DFT results

Ru(acac)2(CO)<sub>2</sub>/O<sub>2</sub> thermal ALD process for Ru on Ru(10-15), doses: 10 Pa for 2 s then 100 Pa for 10 s, with 5 s purges, acac: acetylacetonate; a mean-field microkinetic model on r2SCAN+rVV10//rev-vdW-DF2 (worse than guessing on published processes) (remark: this model missed its lab check; every site acts as a step edge in the model; the precursor already loosens a ligand as it lands; the model has no sink for the precursor's carbon, so any that stays limits growth; no sign that the precursor is stable; saturation is unsure, as dense layers rebuild the surface); highest temperature of the ALD window (scanned from 50 to 400 °C): 400 °C
thermal ALD of Rh on Rh(111) from Rh(acac)(CO)2, then HI, then H2, doses: 10 Pa for 2 s then 100 Pa for 10 s then 100 Pa for 10 s, with 5 s purges, acac: acetylacetonate; a mean-field microkinetic model on rev-vdW-DF2 (worse than guessing on published processes) (remark: this model missed its lab check; the model has no sink for the precursor's carbon, so any that stays limits growth; no sign that the precursor is stable; saturation is unsure, as dense layers rebuild the surface; rests on which adsorbates are assumed to crowd each other; the precursor may go on decomposing, so the real window may end far lower; the film may be impure; by-products leave only because the model's crowding weakens their binding); highest temperature of the ALD window (scanned from 50 to 400 °C): 275 °C
Ir-on-Ir(211) thermal ALD recipe with the dosing order (MeCp)Ir(1,5-COD) → H<sub>2</sub>O, doses: 10 Pa for 2 s then 100 Pa for 10 s, with 5 s purges, cod: 1,5-cyclooctadiene; a mean-field microkinetic model on optB88-vdW//rev-vdW-DF2 (worse than guessing on published processes) (remark: this model missed its lab check; every site acts as a step edge in the model; the precursor already loosens a ligand as it lands; the model has no sink for the precursor's carbon, so any that stays limits growth; no sign that the precursor is stable); highest temperature of the ALD window (scanned from 50 to 400 °C): 400 °C